Q: What does RPBE//rev-vdW-DF2 give for surface-bound SiF3 on silicon-terminated Mo3Si(110) (remark: the same calculation in rev-vdW-DF2 missed its lab check)?
A: The E_form (ref. HF(g), SiH4(g), H2(g)) is -3.78 eV.

Q: What does RPBE//rev-vdW-DF2 give for CH3C* on Al/Ni-terminated NiAl(110) (remark: the same calculation in rev-vdW-DF2 missed its lab check)?
A: The E_f (vs. CH4(g), H2(g)) is 2.74 eV.

Q: What does RPBE//rev-vdW-DF2 give for NH2NH* on Cl-precovered Ru(0001), 6.9 Cl nm⁻² (surface cell area 1.02 nm²) (remark: the same calculation in rev-vdW-DF2 missed its lab check on clean surfaces)?
A: The E_f (vs. NH3(g), H2(g)) is 1.96 eV and the weakening of adsorption relative to the clean surface (positive if weaker) is 0.87 eV.

Task: estimate the rev-vdW-DF2 result for Ni(cyclo[CCHCHCHCH])(NO) adsorbed on Ni/Si-terminated NiSi(111) (remark: this method missed its lab check; some starts fell apart, so it may be short-lived).
Answer: formation energy (reference states: Ni(s), CH4(g), NH3(g), H2O(g), H2(g)) 6.94 eV

Task: estimate the HISS result for the N_O defect in amorphous InGaZnO4 (site-averaged, E_F at the CBM, relative to ½N2 and ½O2) (remark: a learned potential made the glass; not checked against measurements, and a related check on crystals missed).
Answer: E^f (q = +1) 6.36 eV and E^f (q = -1) 3.68 eV

Q: What does r2SCAN+rVV10//rev-vdW-DF2 give for Cu(111) with adsorbed CF2C(O)CHC(CF)O (remark: the same calculation in rev-vdW-DF2 missed its lab check)?
A: The ΔE_f [H2O(g)/CH4(g)/HF(g)/H2(g) reference] is 11.15 eV.

Q: What does optB88-vdW//rev-vdW-DF2 give for adsorbed SiIOCH(CH2N(CH3)2)(CH3) on the Si-terminated NiSi2(111) surface (remark: the same calculation in rev-vdW-DF2 missed its lab check)?
A: The formation energy (against CH4(g), NH3(g), H2O(g), SiH4(g), HI(g) and H2(g)) is 1.70 eV.

Task: estimate the rev-vdW-DF2 result for Al(N(CH3)2)Br* on Al-terminated Al3Ti(110) (remark: this method missed its lab check).
Answer: formation energy (reference states: Al(s), HBr(g), CH4(g), NH3(g), H2(g)) -1.42 eV

Q: What does optB88-vdW//rev-vdW-DF2 give for Ti(HN(CH3)2)(NH2)Cp adsorbed on N/Ti-terminated TiN(100) (remark: the same calculation in rev-vdW-DF2 missed its lab check)?
A: The formation energy relative to Ti(s), CH4(g), NH3(g) and H2(g) is 4.13 eV.

Task: estimate the r²SCAN result for an O vacancy holding one H in amorphous Ga-Zn oxide (Ga:Zn = 1:5) (site-averaged, E_F at the CBM, relative to ½O2 and ½H2) (remark: a learned potential made the glass; not checked against measurements).
Answer: E^f (q = +1) 3.05 eV

Q: What does optB88-vdW//rev-vdW-DF2 give for CH3CCHC adsorbed on Co(0001) (remark: the same calculation in rev-vdW-DF2 missed its lab check)?
A: The E_f (vs. CH4(g), H2(g)) is 4.08 eV.

Task: estimate the r2SCAN+rVV10//rev-vdW-DF2 result for surface-bound P2 on aluminum-terminated θ-CuAl2(001) (remark: the same calculation in rev-vdW-DF2 missed its lab check; the surface itself rearranges; some starts fell apart, so it may be short-lived).
Answer: E_f (vs. PH3(g), H2(g)) -1.60 eV

Q: What does optB88-vdW//rev-vdW-DF2 give for Rh(111) with adsorbed CH3C(CH3)OH (remark: the same calculation in rev-vdW-DF2 missed its lab check)?
A: The E_form (ref. CH4(g), H2O(g), H2(g)) is 1.66 eV.

Q: What does RPBE//rev-vdW-DF2 give for Mo(N(CH3)2)3(NH2) adsorbed on Mo/N-terminated β-Mo2N(001) (remark: the same calculation in rev-vdW-DF2 missed its lab check)?
A: The formation energy relative to Mo(s), CH4(g), NH3(g) and H2(g) is 6.68 eV.

Q: What does optB88-vdW//rev-vdW-DF2 give for Mo(110) with adsorbed CH3N(CH)CH (remark: the same calculation in rev-vdW-DF2 missed its lab check)?
A: The E_form (ref. CH4(g), NH3(g), H2(g)) is 2.32 eV.

Q: What does rev-vdW-DF2 give for an AlH3I adsorbate on γ-phase TiAl(110) with Al termination (remark: this method missed its lab check; a bond is so stretched that an adsorbate may be little more than its pieces)?
A: The E_f [reference phases: Al(s), HI(g), H2(g)] is -2.58 eV.

Q: What does rev-vdW-DF2 give for BHOC(CH3)(CHC(CH3)(O)) on the (111) surface of nickel (remark: this method missed its lab check)?
A: The ΔE_f [BH3(g)/H2O(g)/CH4(g)/H2(g) reference] is 2.13 eV.

Task: estimate the DD-PBE0 result for molecular H2 trapped interstitially in an amorphous In/Ga/Zn oxide, In:Ga:Zn = 1:2:1 (relative to H2 in the gas phase, Fermi level at the CBM, averaged over positions next to voids) (remark: a learned potential made the glass; not checked against measurements).
Answer: E_form (molecular H2, charge 0) 0.19 eV

Q: What does RPBE//rev-vdW-DF2 give for Ta(CH3) adsorbed on Al-terminated Al3Ta(110) (remark: the same calculation in rev-vdW-DF2 missed its lab check)?
A: The E_f [reference phases: Ta(s), CH4(g), H2(g)] is 2.18 eV.

Task: estimate the optB88-vdW//rev-vdW-DF2 result for SiH2SiH2 adsorbed on the Si-terminated (10-11) surface of hexagonal MoSi2 (remark: the same calculation in rev-vdW-DF2 missed its lab check; some starts fell apart, so it may be short-lived).
Answer: E_f (vs. SiH4(g), H2(g)) -1.02 eV

Task: estimate the r2SCAN+rVV10//rev-vdW-DF2 result for SiOCH(CH2N(CH3)2)(CH3)(ads) on Ni2Si(100) with Ni surface termination (δ phase, axis convention b < a < c) (remark: the same calculation in rev-vdW-DF2 missed its lab check).
Answer: formation energy with respect to gaseous CH4, NH3, H2O, SiH4 and H2 1.95 eV

Task: estimate the HSE06 (relaxed in HSE06) result for the N_O defect in a-In-Ga-Zn-O with a cation ratio of In:Ga:Zn = 2:1:1 (on O site, pre-defect bond distances 1.97 Å to Zn and 2.16/2.18/2.26 Å to In, E_C − E_F = 0, w.r.t. ½N2 and ½O2) (remark: a learned potential made the glass; not checked against measurements, and a related check on crystals missed; one site in one model).
Answer: E^f (q = +1) 6.03 eV, E^f (q = 0) 5.01 eV and E^f (q = -1) 4.02 eV

Task: estimate the rev-vdW-DF2 result for Ir(CH3NC(CH3)NCH2)(CO)2(ads) on Ir(111) (remark: this method missed its lab check).
Answer: formation energy (reference states: Ir(s), CH4(g), NH3(g), H2O(g), H2(g)) 5.85 eV

Q: What does r²SCAN give for an extra H2O (molecular or dissociated to form two hydroxyls) in amorphous In2O3 (at a site beside a void where it rests at charge 0 as two hydroxyls, with O bonded to In at 2.18 Å, In at 2.22 Å, In at 2.27 Å, and O bonded to In at 2.19 Å, In at 2.20 Å, In at 2.35 Å, Fermi level at the conduction band minimum, against water vapour) (remark: a learned potential made the glass; not checked against measurements, and a related check on crystals missed; without dispersion; one site in one model)?
A: The E^f (q = 0) is -1.05 eV.

Q: What does HSE06 give for an interstitial N2 molecule in amorphous In-Zn oxide (In:Zn = 2:1) (at a site beside a void where it rests at charge 0 as an N2 molecule, with N bonded to Zn at 2.14 Å, and N bonded to Zn at 2.24 Å, Fermi level at the conduction band minimum, against N2 gas) (remark: a learned potential made the glass; not checked against measurements; without dispersion; one site in one model)?
A: The E^f (q = 0) is 1.77 eV.

Q: What does optB88-vdW//rev-vdW-DF2 give for Al(N(CH3)2)3Cl adsorbed on Al/Rh-terminated RhAl(110) (remark: the same calculation in rev-vdW-DF2 missed its lab check)?
A: The formation energy (reference states: Al(s), CH4(g), NH3(g), HCl(g), H2(g)) is 0.68 eV.

Q: What does RPBE//rev-vdW-DF2 give for surface-bound SiC on silicon-terminated TaSi2(10-12) (remark: the same calculation in rev-vdW-DF2 missed its lab check)?
A: The E_form (ref. CH4(g), SiH4(g), H2(g)) is 1.19 eV.

Q: What does HSE06 give for O_i in a-Ga-Zn-O (Ga:Zn = 1:1) (at a site where it rests at charge 0 as a peroxide ion, with O bonded to Zn at 1.99 Å, Ga at 2.01 Å, and O bonded to Ga at 1.89 Å, Fermi level at the conduction band minimum, against ½O2) (remark: a learned potential made the glass; not checked against measurements, and a related check on crystals missed; one site in one model; includes a lasting rearrangement of the glass)?
A: The E^f (q = -2) is -1.67 eV.

Task: estimate the r²SCAN result for the F_O defect in a-In-Ga-Zn-O with a cation ratio of In:Ga:Zn = 1:3:2 (in place of an O atom that was bonded to Ga at 1.86 and 1.89 Å and In at 2.19 Å, Fermi level at the bottom of the conduction band, with 1/2 F2 and 1/2 O2 as references) (remark: a learned potential made the glass; not checked against measurements; one site in one model).
Answer: E^f (q = +1) -0.53 eV

Task: estimate the HSE06 result for hydrogen interstitial (H_i) in a-In-Ga-Zn-O with In:Ga:Zn = 1:4:1 (mean over sites, Fermi level at the conduction band minimum, against ½H2) (remark: a learned potential made the glass; not checked against measurements; some of its traps are shallow in r2SCAN, and may ionise in a larger cell).
Answer: E^f (q = -1) 0.39 eV

Q: What does HISS give for interstitial H near the interface of amorphous HfO2 on amorphous InGaZnO4 (5.2 Å into the amorphous HfO2 from interface 1, bonded to 1 O at charge +1, bonded to 2 Hf at charge -1, Fermi level at the VBM of amorphous InGaZnO4, against H2 molecules) (remark: one site in one model; not converged with the cell's size; not checked against measurements)?
A: The defect formation energy E_f for q = -1 is 4.74 eV.

Q: What does r2SCAN+rVV10//rev-vdW-DF2 give for Pt(cod) adsorbed on Pt(111) (cod: 1,5-cyclooctadiene) (remark: the same calculation in rev-vdW-DF2 missed its lab check)?
A: The E_f [reference phases: Pt(s), CH4(g), H2(g)] is 6.68 eV.